First-principles data

With MACE-MPA-0 (machine-learned potential), we obtain for monoclinic CaSnP$_{2}$O$_{8}$ (C2/m) a lowest ω$_{opt}$(Γ) (< 0 if imaginary) of 76.26 cm-1. Calculations on rhombohedral VMoF$_{6}$ (R-3) (uniaxial strain ∥ [11-20]: +2.25%, transverse dimensions constant) with HISS yield a lowest ω$_{opt}$(Γ) (< 0 if imaginary) of 85.48 cm-1. With r2SCAN, we obtain for orthorhombic InNbO$_{4}$ (indium niobate) (Pnc2) (biaxial ε$_{∥}$ = -2.4%, (001) plane) a lowest ω$_{opt}$(Γ) (< 0 if imaginary) of 129.7 cm-1, an average high-frequency dielectric constant of 4.754 and a long-wavelength index of refraction (isotropic average) of 2.180. Calculations on hexagonal-diamond Ge (P63/mmc) (started as lonsdaleite) with r2SCAN yield a lowest ω$_{opt}$(Γ) (< 0 if imaginary) of 58.14 cm-1, an average κ$_{L}$ at 300 K of 48.78 W m⁻¹ K⁻¹, an in-plane (⊥ c) lattice thermal conductivity at 300 K of 50.24 W m⁻¹ K⁻¹, a c-axis κ$_{lat}$ at 300 K of 45.85 W m⁻¹ K⁻¹ and a mean κ$_{lat}$ of the monoisotopic crystal at T = 300 K of 55.38 W m⁻¹ K⁻¹. Experiment gives Ge (Fd-3m) a thermal conductivity of 59 W/(m K) (300 K). Experiment gives Ge (diamond cubic, Fd-3m) a thermal conductivity of 58.6 W/(m K) (298 K). Experiment gives Ge (phase not stated) a thermal conductivity of 58 W/(m K) (crystalline, natural isotopic composition). With PBEsol, we obtain for Pd2AgSb (Fm-3m) a lowest ω$_{opt}$(Γ) (< 0 if imaginary) of 116.3 cm-1. Calculations on trigonal Mg$_{3}$HgS$_{2}$Te$_{2}$ (P3m1) with r2SCAN yield a lowest ω$_{opt}$(Γ) (< 0 if imaginary) of 23.95 cm-1. Calculations on rhombohedral CaMnF$_{6}$ (R-3) (uniaxial [0001] strain of -1.5%) with HSE06 yield a lowest ω$_{opt}$(Γ) (< 0 if imaginary) of 53.72 cm-1. With BLYP, we obtain for hexagonal BaMgAu (P-6m2) a lowest ω$_{opt}$(Γ) (< 0 if imaginary) of 54.21 cm-1.